Calculated properties

When a Cd dopant on a Mg site (Cd_Mg) (next to 12 Mg) in Mg₇Sb [Fm3̄m, #225] (1 in 28) is calculated with PET-OMat-S (machine-learned potential), the energy of substitution is -0.41 eV.

We ran HSE06 hybrid DFT on a Te dopant on an As site (Te_As) in Co₃AsO₈ [R3̄m, #166] (1 in 4) (remark: doubtful: the cells may be in different spin or electronic states, so their differences needn't come from the stated change) and found that its energy of substitution is -0.48 eV.

When a Sb dopant on a Si site (Sb_Si) (next to 4 Si) in ordered Sn₀.₁₂₅Ge₀.₂₅Si₀.₆₂₅ [I4̄2m, #121] (1 in 25) is calculated with PET-OMAD-S (machine-learned potential), the energy of substitution is 0.81 eV.

We ran r2SCAN meta-GGA on a Ga dopant on a Sn site (Ga_Sn) (site 1 of 2) in Sn₂GeSi₁₁ [Cm, #8] (1 in 6) (remark: doubtful) and found that its energy of substitution is -0.43 eV.

We ran r2SCAN meta-GGA on a Rh dopant on a Co site (Rh_Co) in SrIrCoSi₂ [I4̄m2, #119] (1 in 5) and found that its energy of substitution is -1.31 eV.

We ran TPSS on a substitutional Mg dopant (Mg_W) (12-fold site) in W [Pm3̄n, #223] (1 in 32) (remark: doubtful: it includes the strain energy of another functional's geometry) and found that its energy of substitution is 1.90 eV.

We ran HSE06 hybrid DFT on a Co dopant on a Ti site (Co_Ti) in rock salt TiC (1 in 16) and found that its energy of substitution is 4.82 eV.

We ran HSE06 hybrid DFT on a Pt dopant on a Ni site (Pt_Ni) in Ru₃IrNiAl₅ [P4mm, #99] (1 in 4) and found that its energy of substitution is -1.12 eV.

We ran r²SCAN+rVV10 on Pb substituting for Ta (site 2 of 2) in 6R-TaS2 [R3m] (1 in 8) and found that its energy of substitution is 4.99 eV.

When Sc substituting for Y in YCuSi [P63/mmc] (1 in 8) is calculated with DFT (PBEsol), the energy of substitution is 0.35 eV.

We ran SCAN+rVV10 on a Pb dopant on a Ga site (Pb_Ga) (site 3 of 3) in ordered Ga₀.₇₅Al₀.₂₅As₀.₅Sb₀.₅ [Pm, #6] (1 in 12) (remark: doubtful: it includes the strain energy of another functional's geometry) and found that its energy of substitution is 1.40 eV.

We ran BEEF-vdW on a N dopant on a P site (N_P) (site 3 of 5) in ordered In₀.₇₅Al₀.₂₅P₀.₆₂₅As₀.₃₇₅ [P1, #1] (1 in 10) (remark: doubtful: it includes the strain energy of another functional's geometry) and found that its energy of substitution is 1.31 eV.

When an As dopant on a Te site (As_Te) in HfTeH₂ [R3m, #160] (1 in 16) is calculated with r²SCAN+rVV10 (remark: doubtful), the energy of substitution is 0.70 eV.

When a Pb dopant on an In site (Pb_In) (11-fold site) in ZrPtIn₅ [P4/mmm, #123] (1 in 20) is calculated with DFT (PBEsol), the energy of substitution is 0.80 eV.

We ran PET-OMat-S (machine-learned potential) on a Cu dopant on an Au site (Cu_Au) in Mg₃Au [P6₃cm, #185] (1 in 6) and found that its energy of substitution is 1.44 eV.

When a Mg dopant on a Ti site (Mg_Ti) in Be₁₂Ti [I4/mmm, #139] (1 in 4) is calculated with DFT (PBEsol), the energy of substitution is 2.41 eV.

We ran r2SCAN meta-GGA on an As dopant on a Si site (As_Si) (next to 4 Nb, 9 Si and 1 Ti) in TiNb₂Si₆ [C222, #21] (1 in 24) and found that its energy of substitution is 0.15 eV.

We ran PET-OMat-S (machine-learned potential) on a Cr dopant on a W site (Cr_W) in C14 Be₂W (1 in 12) and found that its energy of substitution is 0.52 eV.

When a Sn dopant on a Zr site (Sn_Zr) in Zr₂Ti₂VN₅ [R3̄m, #166] (1 in 8) is calculated with r2SCAN meta-GGA (remark: doubtful: the cells may differ in a second way, such as a distortion that only some of them made, so their differences needn't come from the stated change), the energy of substitution is 6.47 eV.

When an O dopant on a N site (O_N) (next to 2 Ru) in La₂RuN₃ [Immm, #71] (1 in 15) is calculated with MACE-MPA-0 (machine-learned potential), the energy of substitution is -2.74 eV.

When Cd substituting for Ag (site 1 of 2) in Ba2Ag [P31m] (1 in 9) is calculated with mBEEF (remark: doubtful: it includes the strain energy of another functional's geometry), the energy of substitution is -0.16 eV.

When an Ag dopant on a Mg site (Ag_Mg) in MgPt₅P [P4/mmm, #123] (1 in 4) is calculated with DFT-LDA (remark: doubtful: it includes the strain energy of another functional's geometry), the energy of substitution is 3.10 eV.

We ran HSE06 hybrid DFT on an As dopant on a Si site (As_Si) in CaPdAlSi₂ [I4̄m2, #119] (1 in 18) and found that its energy of substitution is -0.06 eV.

When a Hg dopant on an Al site (Hg_Al) in Nb₂AlC MAX phase [P6₃/mmc, #194] (1 in 8) is calculated with r2SCAN meta-GGA (remark: doubtful), the energy of substitution is 1.19 eV.